Computed values

O vacancy near the SiO<sub>2</sub>/Si<sub>0.5</sub>Ge<sub>0.5</sub>(001) interface, with Si<sub>0.5</sub>Ge<sub>0.5</sub> strained to Si, 0.9 Å into the Si0.5Ge0.5 from interface 1, total charge +1, reaction: Si-H-Si → Si-Si + H on a nearby anion; r²SCAN (remark: one path at one site in one model; only H's modes are counted; not checked against measurements); ZPE correction to E<sub>a</sub>,fwd with ordinary hydrogen (protium) -0.051 eV; ΔZPE of the forward barrier for D -0.036 eV; ZPE(transition state) − ZPE(final state) for hydrogen -0.189 eV; ΔZPE‡_rev (D) -0.134 eV; ZPE correction to ΔE<sub>rxn</sub> with ordinary hydrogen (protium) 0.138 eV; zero-point energy correction to the reaction energy, with deuterium 0.098 eV
Ga dangling bond with two As and one O back-bond near the Al<sub>2</sub>O<sub>3</sub>/Ga-terminated GaAs(001) interface, 0.8 Å into the GaAs from interface 1, the upper cation-terminated (001) face of GaAs against Al2O3, total charge 0, reaction: Ga• + H2O → Ga-OH + H; r²SCAN (remark: one path at one site in one model; the released atom ends up bonded, not free; an end point may not be fully relaxed; the path dips below its start; the products have a lower arrangement; only H's modes are counted, with one too many at the saddle; not checked against measurements); ZPE correction to E<sub>a</sub>,fwd with ordinary hydrogen (protium) -0.089 eV; ΔZPE of the forward barrier for D -0.063 eV; ZPE(transition state) − ZPE(final state) for hydrogen 0.022 eV; ΔZPE‡_rev (D) 0.016 eV; ZPE correction to ΔE<sub>rxn</sub> with ordinary hydrogen (protium) -0.111 eV; zero-point energy correction to the reaction energy, with deuterium -0.079 eV
O vacancy near the interface of amorphous Al<sub>2</sub>O<sub>3</sub> on the (001) surface of bixbyite In<sub>2</sub>O<sub>3</sub>, 0.1 Å into the amorphous Al2O3 from interface 1, total charge +1, reaction: H in the O vacancy → the vacancy + H on a nearby anion; r²SCAN (remark: one path at one site in one model; only H's modes are counted; not checked against measurements); ZPE correction to E<sub>a</sub>,fwd with ordinary hydrogen (protium) -0.064 eV; ΔZPE of the forward barrier for D -0.046 eV; ZPE(transition state) − ZPE(final state) for hydrogen -0.197 eV; ΔZPE‡_rev (D) -0.139 eV; ZPE correction to ΔE<sub>rxn</sub> with ordinary hydrogen (protium) 0.133 eV; zero-point energy correction to the reaction energy, with deuterium 0.094 eV
O vacancy close to the o-Hf<sub>0.5</sub>Zr<sub>0.5</sub>O<sub>2</sub>(100)/a-SiO<sub>2</sub> heterointerface, 0.3 Å into the orthorhombic Hf0.5Zr0.5O2 from interface 1, total charge +2, reaction: H in the O vacancy + H on a nearby anion → the vacancy + H2; r²SCAN (remark: one path at one site in one model; an end point may not be fully relaxed; more than one step, with one saddle converged; the path dips below its end; only H's modes are counted, with one too many at the saddle; not checked against measurements); ZPE correction to E<sub>a</sub>,fwd with ordinary hydrogen (protium) -0.018 eV; ΔZPE of the forward barrier for D -0.013 eV; ZPE(transition state) − ZPE(final state) for hydrogen 0.107 eV; ΔZPE‡_rev (D) 0.076 eV; ZPE correction to ΔE<sub>rxn</sub> with ordinary hydrogen (protium) -0.125 eV; zero-point energy correction to the reaction energy, with deuterium -0.089 eV
regular Hf–O bond near the interface between amorphous InGa<sub>3</sub>Zn<sub>2</sub>O<sub>8</sub> and amorphous HfO<sub>2</sub> on top of it, 3.0 Å into the amorphous HfO2 from interface 1, total charge 0, reaction: Hf-O + H2O → Hf-OH + H-O; r²SCAN (remark: one path at one site in one model; a route with other bond changes is lower; may include a change elsewhere in the stack; the reactants have a lower arrangement; the products have a lower arrangement; only H's modes are counted, with one too many at the saddle; not checked against measurements); ZPE correction to E<sub>a</sub>,fwd with ordinary hydrogen (protium) -0.008 eV; ΔZPE of the forward barrier for D -0.006 eV; ZPE(transition state) − ZPE(final state) for hydrogen 0.018 eV; ΔZPE‡_rev (D) 0.013 eV; ZPE correction to ΔE<sub>rxn</sub> with ordinary hydrogen (protium) -0.026 eV; zero-point energy correction to the reaction energy, with deuterium -0.018 eV
V_N near the Si<sub>3</sub>N<sub>4</sub>/GaN interface on the polar faces of GaN, 1.5 Å into the amorphous Si3N4 from interface 1, the Ga face, (0001), of GaN against Si3N4, total charge +2, reaction: H in the N vacancy → the vacancy + H on a nearby anion; r²SCAN (remark: one path at one site in one model; only H's modes are counted; not checked against measurements); ZPE correction to E<sub>a</sub>,fwd with ordinary hydrogen (protium) -0.092 eV; ΔZPE of the forward barrier for D -0.065 eV; ZPE(transition state) − ZPE(final state) for hydrogen -0.191 eV; ΔZPE‡_rev (D) -0.135 eV; ZPE correction to ΔE<sub>rxn</sub> with ordinary hydrogen (protium) 0.099 eV; zero-point energy correction to the reaction energy, with deuterium 0.070 eV
regular indium–oxygen bond near the interface of amorphous SiO<sub>2</sub> deposited on amorphous InGaZnO<sub>4</sub> (model 2), 0.4 Å into the amorphous SiO2 from interface 1, total charge 0, reaction: In-O + HF → In-F + H-O; r²SCAN (remark: one path at one site in one model; the bonds that change differ from those named; the end is hardly a minimum; only H's modes are counted, with one too many at the saddle; not checked against measurements); ZPE correction to E<sub>a</sub>,fwd with ordinary hydrogen (protium) 0.028 eV; ΔZPE of the forward barrier for D 0.020 eV; ZPE(transition state) − ZPE(final state) for hydrogen -0.004 eV; ΔZPE‡_rev (D) -0.003 eV; ZPE correction to ΔE<sub>rxn</sub> with ordinary hydrogen (protium) 0.032 eV; zero-point energy correction to the reaction energy, with deuterium 0.022 eV
vacant O site near the interface of the Hf<sub>0.5</sub>Zr<sub>0.5</sub>O<sub>2</sub>/SiO<sub>2</sub> stack on the (001) face of Si, 0.1 Å into the amorphous SiO2 from interface 2, the first interface of SiO2 with Hf0.5Zr0.5O2, total charge +1, reaction: H in the O vacancy → the vacancy + H on a nearby anion; r²SCAN (remark: one path at one site in one model; the products have a lower arrangement; only H's modes are counted; not checked against measurements); ZPE correction to E<sub>a</sub>,fwd with ordinary hydrogen (protium) -0.078 eV; ΔZPE of the forward barrier for D -0.056 eV; ZPE(transition state) − ZPE(final state) for hydrogen -0.133 eV; ΔZPE‡_rev (D) -0.094 eV; ZPE correction to ΔE<sub>rxn</sub> with ordinary hydrogen (protium) 0.054 eV; zero-point energy correction to the reaction energy, with deuterium 0.038 eV
Ga3≡N• dangling bond near the Al<sub>2</sub>O<sub>3</sub>/GaN(0001) interface, 1.1 Å into the GaN from interface 2, the N face, (000-1), of GaN against Al2O3, total charge +1, reaction: among the atoms of N-H + H on an anion, a step that breaks N-H, Al-O, Al-O, Al-O and O-H and forms N-H, Al-O, O-Al, Al-O and O-H; r²SCAN (remark: one path at one site in one model; a more direct path may be much lower; only H's modes are counted; not checked against measurements); ZPE correction to E<sub>a</sub>,fwd with ordinary hydrogen (protium) -0.159 eV; ΔZPE of the forward barrier for D -0.113 eV; ZPE(transition state) − ZPE(final state) for hydrogen -0.159 eV; ΔZPE‡_rev (D) -0.112 eV; ZPE correction to ΔE<sub>rxn</sub> with ordinary hydrogen (protium) 0.000 eV; zero-point energy correction to the reaction energy, with deuterium 0.000 eV
Si<sub>2</sub>N<sub>2</sub>O/Si(001) interface, Si dangling bond (backed by three Si, a centre of the Pb family) near the interface, 0.8 Å into the Si from interface 1, total charge 0, reaction: Si-H + HF → Si-F + H2; r²SCAN (remark: one path at one site in one model; an end point may not be fully relaxed; only H's modes are counted, with one too many at the saddle; not checked against measurements); ZPE correction to E<sub>a</sub>,fwd with ordinary hydrogen (protium) -0.126 eV; ΔZPE of the forward barrier for D -0.089 eV; ZPE(transition state) − ZPE(final state) for hydrogen -0.007 eV; ΔZPE‡_rev (D) -0.005 eV; ZPE correction to ΔE<sub>rxn</sub> with ordinary hydrogen (protium) -0.119 eV; zero-point energy correction to the reaction energy, with deuterium -0.084 eV
missing O atom near the interface of noncrystalline SiO<sub>2</sub> with the β-Ga<sub>2</sub>O<sub>3</sub>(-201) surface, 1.0 Å into the β-Ga2O3 from interface 1, total charge +1, reaction: H in the O vacancy → the vacancy + H on a nearby anion; r²SCAN (remark: one path at one site in one model; only H's modes are counted; not checked against measurements); ZPE correction to E<sub>a</sub>,fwd with ordinary hydrogen (protium) -0.088 eV; ΔZPE of the forward barrier for D -0.062 eV; ZPE(transition state) − ZPE(final state) for hydrogen -0.172 eV; ΔZPE‡_rev (D) -0.121 eV; ZPE correction to ΔE<sub>rxn</sub> with ordinary hydrogen (protium) 0.084 eV; zero-point energy correction to the reaction energy, with deuterium 0.059 eV
a Si dangling bond (backed by three Si) near the interface of Al2O3 on Si(001), 0.9 Å into the Si from interface 1, the upper (001) face of Si against Al2O3, total charge 0, reaction: Si-H → H in one of that atom's back bonds; r²SCAN (remark: one path at one site in one model; only H's modes are counted; the same calculation in HSE06 missed its lab check); ZPE correction to E<sub>a</sub>,fwd with ordinary hydrogen (protium) -0.048 eV; ΔZPE of the forward barrier for D -0.034 eV; ZPE(transition state) − ZPE(final state) for hydrogen -0.051 eV; ΔZPE‡_rev (D) -0.036 eV; ZPE correction to ΔE<sub>rxn</sub> with ordinary hydrogen (protium) 0.002 eV; zero-point energy correction to the reaction energy, with deuterium 0.002 eV